Computed values

AbBcA BaCcB → AbBcA CbAaC slide of an α-In2Se3-type Al2Te3 bilayer, upper layer fourfold side up, lower fourfold side down, sites lettered from the bottom, anions in capitals by optB86b-vdW (remark: not checked against measurements; sensitive to the choice of valence shells; a change to the β form may be easier than sliding) -> sliding barrier 21.73 meV per unit cell, sliding barrier per area 1.501 meV/Å²